DFT results

| formula | system | method | remark | result |
|---|---|---|---|---|
| bare (111) face of copper | reaction Hf(NMe2)4 → C8H23HfN4* + H* (by C-H scission; Hf(NMe2)4 = tetrakis(dimethylamido)hafnium) at a full inhibitor layer of pivalic acid (bound by tBuCOOH → C5H9O2* + ½ H2; 3.4 per nm²), less one molecule per cell,, 1.48 nm² of surface per supercell | r²SCAN+rVV10 | not checked against measurements; the inhibitors move aside, over an unknown barrier | apparent barrier (transition state vs. separated reactants) -0.28 eV; activation energy Ea referenced to the adsorbed state 1.55 eV |
| amorphous SiO2 surface with an OH density of 4.1 nm⁻² | reaction O-H* + TiCl4 → O-TiCl3* + HCl at a full inhibitor layer of bis(dimethylamino)dimethylsilane (bound by SiMe2(NMe2)2 + H* → SiC4H12N* + C2H7N; 2.1 per nm²), 1.45 nm² of surface per supercell | optB88-vdW//r²SCAN+rVV10 | not checked against measurements; one patch of a glass that a learned potential made; the slab has a lower form | apparent barrier (transition state vs. separated reactants) -0.10 eV; activation energy Ea referenced to the adsorbed state 0.54 eV; reaction energy before product desorption, relative to the separated reactants -0.33 eV; energy of the separated products relative to the separated reactants -0.19 eV |
| bare (110) face of tungsten | reaction HfCp(NMe2)3 → Hf(C5H5)(NMe2)2* + NMe2* (HfCp(NMe2)3 = (cyclopentadienyl)tris(dimethylamido)hafnium) at a full inhibitor layer of butylphosphonic acid (bound by BuPO3H2 → PC4H10O3* + ½ H2; 5.4 per nm²), less one molecule per cell,, 1.48 nm² of surface per supercell | r²SCAN+rVV10 | not checked against measurements; a surface atom is drawn up, over an unknown barrier; from a constrained structure, not a true saddle; the inhibitors move aside, over an unknown barrier; the reference layer relaxed to a lower form | apparent barrier (transition state vs. separated reactants) 9.43 eV; activation energy Ea referenced to the adsorbed state 10.06 eV; ETS(inhibited) − ETS(uninhibited), each at its best site 12.40 eV |
| amorphous HfO2 surface with an OH density of 6.7 nm⁻² | reaction O-[C4H12NSi]* + Hf(MeCp)2Me2 → O-Hf(MeCp)2Me* + [C4H12NSi]Me (Hf(MeCp)2Me2 = dimethylbis(methylcyclopentadienyl)hafnium) at a full inhibitor layer of bis(dimethylamino)dimethylsilane (bound by SiMe2(NMe2)2 + H* → SiC4H12N* + C2H7N; 1.7 per nm²), less one molecule per cell,, 1.19 nm² of surface per supercell | ωB97M-V//r²SCAN+rVV10 | not checked against measurements; an unconfirmed saddle; one patch of a glass that a learned potential made; other bonds change too | apparent barrier (transition state vs. separated reactants) 1.49 eV; activation energy Ea referenced to the adsorbed state 2.93 eV |
| hydrogenated amorphous silicon carbonitride (SiCN:H) with 21% H (modelled as Si46N32C26H28) | reaction Si-C + HF → Si-F + H-C of one molecule with one Si-C bond, at one 1.91 Å bond picked as typical, with the attacked Si bonded to 2 N and 2 C, and the leaving C to 1 H and 3 Si at angles of 97°, 112° and 127° to the bond | PBE0-D3(BJ) on r²SCAN+rVV10 geometries | barely checked against measurements; the glass is a bond-switching model; this glass's gap and easiest reactions may be those of defects; probably about 0.2 eV too low, to judge by coupled cluster on molecules | ΔE‡ (relative to the separated gas molecule and glass) 1.47 eV; transition-state energy above the molecule's lowest state beside the bond 2.02 eV |
| bare Ru(0001) | reaction Hf(NMe2)4 → C8H23HfN4* + H* (by C-H scission; Hf(NMe2)4 = tetrakis(dimethylamido)hafnium) at a full inhibitor layer of methanethiol (bound by MeSH → CH3S* + ½ H2; 6.3 per nm²), 1.57 nm² cell | optB88-vdW//r²SCAN+rVV10 | not checked against measurements | apparent barrier (transition state vs. separated reactants) 1.26 eV; activation energy Ea referenced to the adsorbed state 2.11 eV; ETS(inhibited) − ETS(uninhibited), each at its best site 3.98 eV; reaction energy before product desorption, relative to the separated reactants 0.56 eV |
| bare (110) face of molybdenum | reaction MoOCl4 → MoOCl3* + Cl* at a full inhibitor layer of pyridine (bound by pyridine → C5H4N* + ½ H2; 4.6 per nm²), 1.54 nm² of surface per supercell | rev-vdW-DF2//r²SCAN+rVV10 | not checked against measurements; a higher saddle may lie on the way; the top may be a constrained point on the way into the layer | apparent barrier (transition state vs. separated reactants) -0.32 eV |
| amorphous Ta2O5 surface with an OH density of 4.7 nm⁻² | reaction O-[C4H12NSi]* + HfCl4 → O-HfCl3* + [C4H12NSi]Cl at a full inhibitor layer of bis(dimethylamino)dimethylsilane (bound by SiMe2(NMe2)2 + H* → SiC4H12N* + C2H7N; 3.1 per nm²), 1.27 nm² of surface per supercell | ωB97M-V//r²SCAN+rVV10 | not checked against measurements; one patch of a glass that a learned potential made; the slab has a lower form | apparent barrier (transition state vs. separated reactants) 0.89 eV; activation energy Ea referenced to the adsorbed state 1.38 eV; reaction energy before product desorption, relative to the separated reactants -0.29 eV; energy of the separated products relative to the separated reactants 0.11 eV |
| amorphous Al2O3 surface with an OH density of 7.2 nm⁻² | reaction Mo(MeCp)(CO)2(NO) → Mo(MeCp)(CO)(NO)* + CO (Mo(MeCp)(CO)2(NO) = dicarbonyl(methylcyclopentadienyl)(nitrosyl)molybdenum) at a full inhibitor layer of (dimethylamino)trimethylsilane (bound by SiMe3(NMe2) + H* → SiC3H9* + C2H7N; 2.7 per nm²), 1.11 nm² of surface per supercell | r²SCAN+rVV10 | not checked against measurements; an unconfirmed saddle; one patch of a glass that a learned potential made; the slab has a lower form | apparent barrier (transition state vs. separated reactants) 1.88 eV; activation energy Ea referenced to the adsorbed state 2.64 eV; ETS(inhibited) − ETS(uninhibited), each at its best site 1.77 eV |
| a-Si3N4 surface bearing 4.3 NH2 groups and 4.3 NH groups per nm² | reaction RuCpEt(CO)2 → RuC9H10O2* (in which the surface's Si-N bond parts; RuCpEt(CO)2 = dicarbonyl(cyclopentadienyl)(ethyl)ruthenium) at a full inhibitor layer of acetylacetone (enol) (bound by Hacac + NH2* → C5H7O2* + NH3; 3.4 per nm²), 1.16 nm² of surface per supercell | HSE06-D3(BJ)//r²SCAN+rVV10 | not checked against measurements; from a constrained structure, not a true saddle; its edge-sharing tetrahedra may be unusually reactive; one patch of a glass that a learned potential made; the slab has a lower form | apparent barrier (transition state vs. separated reactants) 5.01 eV; activation energy Ea referenced to the adsorbed state 5.67 eV; ETS(inhibited) − ETS(uninhibited), each at its best site 4.74 eV |
| amorphous Si40C44H60 (SiC:H, [H] = 42 at.%) | reaction Si-CH3 + H2 → Si-H + CH4 of one molecule with one Si-CH3 bond, at a representative 1.86 Å Si–C bond, with the attacked Si coordinated by 4 C, and the leaving C by 3 H and 1 Si at 107°, 113° and 114° to that bond | r²SCAN+rVV10 | barely checked against measurements; the glass is a bond-switching model; other bonds change too; probably about 0.2 eV too low, to judge by coupled cluster on molecules | ΔE‡ (relative to the separated gas molecule and glass) 2.89 eV; transition-state energy above the molecule's lowest state beside the bond 2.93 eV |
| Cu2O(100) with a bridging OH density of 5.6 nm⁻², as a model of the native oxide on Cu | reaction Hf(NMe2)4 → Hf(NMe2)3* + NMe2* (Hf(NMe2)4 = tetrakis(dimethylamido)hafnium) at a full inhibitor layer of aniline (bound by aniline + OH* → C6H6N* + H2O; 4.2 per nm²), less one molecule per cell,, 1.43 nm² of surface per supercell | rev-vdW-DF2//r²SCAN+rVV10 | not checked against measurements; the top may be a constrained point on the way into the layer | apparent barrier (transition state vs. separated reactants) 1.54 eV |
| amorphous MoO3 with 4.1 OH per nm² (a model of molybdenum's native oxide) | reaction O-H* + Ru(dmpd)2 → O-Ru(dmpd)* + Hdmpd (Ru(dmpd)2 = bis(2,4-dimethylpentadienyl)ruthenium), 1.46 nm² cell | HSE06-D3(BJ)//r²SCAN+rVV10 | r2SCAN+rVV10 missed its lab check on barriers; from a constrained structure, not a true saddle; one patch of a glass that a learned potential made | apparent barrier (transition state vs. separated reactants) 0.32 eV |
| clean TiN(100) surface | reaction Ru(EtCp)(dmpd) → Ru(dmpd)* + EtCp* (Ru(EtCp)(dmpd) = (2,4-dimethylpentadienyl)(ethylcyclopentadienyl)ruthenium) at a full inhibitor layer of butylphosphonic acid (bound by BuPO3H2 → PC4H10O3* + ½ H2; 5.6 per nm²), 1.78 nm² of surface per supercell | r²SCAN+rVV10 | not checked against measurements; a surface atom is drawn up, over an unknown barrier; from a constrained structure, not a true saddle; its electronic state is in doubt | apparent barrier (transition state vs. separated reactants) 10.79 eV; activation energy Ea referenced to the adsorbed state 11.26 eV; ETS(inhibited) − ETS(uninhibited), each at its best site 10.52 eV |
| a-Si:H (10% H, H12Si108 cell) | reaction Si-H + H2O → Si-OH + H2 of one molecule with one Si-H bond, lowest obtained in a survey of bonds of the same type | r²SCAN on r²SCAN+rVV10 geometries | barely checked against measurements; a learned potential made the glass; some cells of the glass have a lower form; probably about 0.2 eV too low, to judge by coupled cluster on molecules | ΔE‡ (relative to the separated gas molecule and glass) 1.33 eV |
| bare (111) face of platinum | reaction MoCl5 → MoCl4* + Cl* at a full inhibitor layer of aniline (bound by aniline → aniline*; 1.8 per nm²), less one molecule per cell,, 1.67 nm² of surface per supercell | r²SCAN+rVV10 | not checked against measurements | apparent barrier (transition state vs. separated reactants) -3.56 eV; activation energy Ea referenced to the adsorbed state 0.24 eV; ETS(inhibited) − ETS(uninhibited), each at its best site -0.46 eV; reaction energy before product desorption, relative to the separated reactants -3.72 eV |